When the body-centered cubic potassium metal (110) surface (7.4 Å film) is calculated with vdW-DF2, the average DOS within approximately ±0.2 eV of the Fermi level is 0.673 states/eV per atom.
When the (110) facet of anatase (titania) (6.7 Å film) is calculated with HSE, the ionization energy is 7.50 eV. Measurements on TiO2 (anatase, I41/amd) find an ionisation energy of 7.3 eV (valence band maximum relative to vacuum).
We ran PBE+D3(BJ) on an ultrathin sheet of ZrSnS4 (space group C2/m, #12) (3 layers) and found that its E_vac − E_CBM is 6.28 eV.
When PbSb2O6 (lead metaantimonate) (space group P-31m, #162) is calculated with MACE-MPA-0 (machine-learned potential), the VRH shear modulus G is 43.26 GPa, the Young's modulus (Voigt–Reuss–Hill average) is 111.5 GPa, the elastic constant C11 is 202.9 GPa, the elastic constant C12 is 90.27 GPa, the elastic constant C13 is 45.83 GPa and the elastic constant C33 is 96.76 GPa.
We ran PET-OMat-S (machine-learned potential) on the Na2LiSn (10-10) surface (space group P63/mmc, #194) (8.7 Å film) and found that its surface formation energy is 0.52 J/m^2.
When a (110) film of TaNbTc2 (about 9 Å thick, with Zr for the outermost Ta) is calculated with GGA-PBE, the average DOS within approximately ±0.2 eV of the Fermi level is 0.943 states/eV per atom.
When Ca12N4As3P (space group Pm, #6) is calculated with GGA-PBEsol, the formation energy from the elements is -1.17 eV/atom.
We ran MACE-MPA-0 (machine-learned potential) on the RuRhO4 (001) surface (space group P21/c, #14) (7.7 Å film) and found that its surface formation energy is 1.26 J/m^2.
We ran MACE-MPA-0+D3(BJ) (machine-learned potential) on ordered GaTe0.75S0.25 (space group Cm, #8) and found that its formation energy from the elements is -0.41 eV/atom.
When GaBP2 (space group R3m, #160) is calculated with r²SCAN, the cell parameter a is 3.527 Å, the c-axis lattice parameter is 17.61 Å, the theoretical density is 3.741 g/cc, the average nearest-neighbor distance ⟨d_NN⟩ is 2.075 Å and the shortest interatomic distance d_min is 1.961 Å.
We ran HSE on BiSbSeTe2 (space group Cm, #8) and found that its computed band gap E_g is 0.78 eV.
When ordered InAl0.5Ga0.5O3 (space group R3, #146) is calculated with revPBE+D3(BJ), the mean atomic volume is 10.8 A^3/atom.
When an ultrathin sheet of Pt3Se4Te2 (space group P3m1, #156) (2 layers) is calculated with PBE+D3(BJ), the energy of cleavage is 0.83 J/m^2.
We ran r2SCAN+D3(BJ) on InGa4Al3Sb8 (space group Pm) (remark: doubtful: it includes the strain energy of another functional's geometry) and found that its formation energy from the elements is -0.21 eV/atom.
When ordered GaSb0.1P0.7As0.2 (space group Pm, #6) is calculated with revPBE (remark: doubtful: it includes the strain energy of another functional's geometry), the formation energy from the elements is -0.32 eV/atom.
We ran WC on the ordered Ta0.5Nb0.5N (10-10) surface (space group P-3m1, #164) (7.5 Å film) and found that its average DOS within approximately ±0.2 eV of the Fermi level is 0.461 states/eV per atom.
When W2MoSi6 (space group C222, #21) is calculated with GGA-PBE, the cell parameter a is 4.613 Å, the unit-cell parameter b is 7.997 Å and the c-axis lattice parameter is 6.633 Å.
We ran RPBE on Co2RhIr (space group Pmm2, #25) and found that its average DOS within approximately ±0.4 eV of the Fermi level is 1.370 states/eV per atom, its spin polarisation of the electronic states near the Fermi level is 2.98 % and its largest local magnetic moment (spin contribution) is 1.595 μB.
We ran GGA-PBE on palladium on a lattice site in Ag (elemental silver) (space group Fm-3m, #225) (1 in 27) and found that its cell parameter a is 4.136 Å, its average bond length at the dopant site (12 nearest neighbors) is 2.909 Å and its volumetric strain based on volume per atom is -0.754 %.
When the Ge5C (11-20) surface (space group P3m1, #156) (7.5 Å film) is calculated with DFT-LDA, the ionization energy is 4.75 eV.
When Sn substituting for In in Au3AgIn (space group P3m1) (1 in 6) is calculated with GGA-PBEsol (remark: doubtful: it includes the strain energy of another functional's geometry), the ΔE_sub is 0.14 eV.
When Pb substituting for Ga in In3GaSe4 (space group Cm) (under +1% of biaxial strain in the (10-10) plane, 1 in 4) is calculated with PBE+D3(BJ), the cell parameter a is 6.945 Å, the unit-cell parameter b is 4.005 Å, the c-axis lattice parameter is 16.64 Å, the average bond length at the dopant site (4 nearest neighbors) is 2.861 Å and the volumetric strain based on volume per atom is 1.515 %.
We ran LDA (VWN) on TiVS4 (space group P2/m) and found that its average DOS within approximately ±0.2 eV of the Fermi level is 0.591 states/eV per atom.
We ran DFT-LDA on Mg3Se2S (space group Cmc21, #36) and found that its formation energy from the elements is -1.36 eV/atom.
We ran optB88-vdW on Si substituting for Ga in In3GaN4 (space group Pm) (1 in 4) and found that its computed energy separation between the highest filled and lowest empty states is 0.000 eV.
We ran PET-MAD-S 1.6 (machine-learned potential) on a neutral missing tellurium atom (next to 6 Ge) in GaGe2SbTe5 (space group P3m1, #156) (36-atom cell, from the pure elements) (remark: doubtful: it includes the strain energy of another functional's geometry) and found that its formation energy is 1.34 eV.
When a neutral missing tin atom (site 1 of 2) in Sn5SiGe6 (space group P31m, #157) (36-atom cell, from the pure elements) is calculated with r²SCAN (remark: doubtful), the formation energy is 2.65 eV.
We ran PET-OMat-S+D3(BJ) (machine-learned potential) on a neutral N vacancy (site 3 of 4) in GeSi2N4 (space group P21/m) (28-atom cell, from the pure elements) and found that its formation energy is 4.30 eV.
We ran PBEsol+D3(BJ) on Na2GeTeO6 (space group R3, #146) (remark: doubtful: it includes the strain energy of another functional's geometry) and found that its formation energy from the elements is -1.70 eV/atom.
We ran GGA-PBEsol on the LiFeSSe (11-20) surface (space group P3m1, #156) (8.8 Å film) (remark: doubtful) and found that its average DOS within approximately ±0.2 eV of the Fermi level is 0.733 states/eV per atom.
When the Ni2Cu3 (001) surface (space group C2/m, #12) (3.9 Å film) is calculated with r²SCAN, the surface formation energy is 2.58 J/m^2.
We ran GGA-PBEsol on a lead dopant on a bismuth site in rhombohedral BFO (1 in 6) and found that its computed largest energy gap near the Fermi level is 0.220 eV.